Calculated properties

C14H10N4 (No. 2) was studied in r2SCAN+rVV10, where its energy above the convex hull equals 289 meV/atom, its atomisation energy per atom equals 5.26 eV per atom and its density ρ equals 1.49 g/cc.
Rb2Te5 (No. 12) was studied in r2SCAN+rVV10, where its zz component of the Rb electric-field-gradient tensor in its principal axis system equals -2.07 ×10²¹ V/m², its EFG asymmetry parameter η at the Rb site equals 0.33, its magnitude of C_Q(Rb) equals 6.67 MHz and its highest Rb NQR frequency equals 3.39 MHz.
Within r2SCAN+U, CrMoO4F (P4/nmm) is found to have a mean Cr spin moment together with the spin it induces in its surroundings of 3 Bohr magnetons.
Na2CdOTe (No. 123) was studied in r²SCAN, where its average volume per atom equals 19 Å³/atom.
AuZnBi (No. 166) was studied in r2SCAN+rVV10, where its average volume per atom equals 23 Å³/atom.
Within r²SCAN, LiYMg2S4 (No. 10) is found to have a nearest-neighbour bond length d(Mg–S) of 2.56 Å, a nearest-neighbour bond length d(Li–S) of 2.62 Å and a nearest-neighbour bond length d(Y–S) of 2.69 Å.
Mg13Ag3 (No. 187) was studied in r²SCAN, where its lightness in the CIE L*a*b* color space equals 94, its CIE a* equals -1, its colour coordinate b* equals -1 and its C* (CIELAB color) equals 2.
SrRh6SbAs3 (No. 187) was studied in r²SCAN, where its abs. cross section per particle volume (small sphere in water, 400–700 nm) equals 15 μm²/μm³ and its abs. cross section per particle volume (small sphere in water, 700–1350 nm) equals 4.8 μm²/μm³.
Sr4Ga3Al (No. 25) was studied in r²SCAN, where its rigidity modulus equals 17.6 GPa, its tensile modulus equals 44.5 GPa, its lateral contraction ratio ν equals 0.26, its density ρ equals 3.83 g/cc, its inverse volume compressibility equals 30.7 GPa and its elastic anisotropy index Aᵁ equals 1.4.
Ag(NH3)2F·2NH3 (No. 52) was studied in r2SCAN+rVV10, where its energy separation ΔE to the next valence band equals 0.00 eV.
Within r2SCAN+rVV10, Rb5CeO4 (No. 65) is found to have a Re(ε) at 633 nm of 2.1 and an ε_2 at 633 nm of 0.26.
Within r²SCAN, Hf4FeCo2 (No. 166) is found to have a maximum sphere-projected spin moment of 1.01 Bohr magnetons.
Within r2SCAN+rVV10, InUBr6 (No. 12) is found to have a theoretical minimum direct energy gap of 0.92 eV and a theoretical band gap including spin-orbit coupling of 0.89 eV.
Within r2SCAN+rVV10, Cs2Bi8Se13 (No. 11) is found to have a nearest-neighbour bond length d(Bi–Se) of 2.71 Å and a nearest-neighbour bond length d(Cs–Se) of 3.59 Å.
Within r²SCAN, Mg4Pd2Sn5 (No. 10) is found to have an abs. cross section per particle volume (small sphere in water, 400–700 nm) of 11 μm²/μm³ and an abs. cross section per particle volume (small sphere in water, 700–1350 nm) of 2.1 μm²/μm³.
Within r²SCAN, Zn2SiSe4 (No. 121) is found to have a K/G of 1.73, a longitudinal speed of sound of 4.03 km/s, a transverse wave speed c_T of 2.30 km/s, an average elastic wave velocity v_m of 2.56 km/s, a Debye temperature of 264 K and a minimum lattice thermal conductivity κ_min of 0.58 W m-1 K-1.